MACE-MPA-0 (machine-learned potential) gives an indium-on-titanium substitution in TiMg$_{2}$GeO$_{6}$ in R3, no. 146 (1 in 4) a substitution energy E$_{sub}$ of 5.85 eV.
GGA-PBE predicts that AlInCu$_{2}$O$_{4}$ in C2/m, no. 12 (remark: doubtful) has an orientationally averaged effective hole mass (harmonic average) of 2.946 m₀.
GGA-PBEsol predicts that an iridium-on-platinum substitution (site 2 of 2) in PdPtGeSi in Pm, no. 6 (1 in 8) has a substitution energy E$_{sub}$ of -0.01 eV.
PBE+D3(BJ) gives a two-dimensional crystal of Sn$_{3}$S$_{2}$Se$_{4}$ in C2/m, no. 12 (2 layers) an energy of cleavage of 0.35 J m-2.
GGA-PBE gives ordered TaAs$_{0.5}$P$_{0.5}$ (010) in Imm2, no. 44 (6.8 Å film) a work function of 4.72 eV.
GLLB-SC gives CsPbIBr2 in P4/mmm an orientationally averaged effective hole mass (harmonic average) of 0.189 m₀.
GGA-PBE predicts that BiIn in P4/nmm, no. 129 has a ΔH$_{f}$ of 0.00 eV/atom.
PBE+D3(BJ) predicts that a (10$\bar{1}$0)-cut slab of MgTe (about 12 Å thick) has an E$_{vac}$ − E$_{VBM}$ of 5.81 eV.